Calculated properties

At the r²SCAN+rVV10 level, Zn4In15GaO4N16 [P1] shows a heat of formation of -0.44 eV/atom.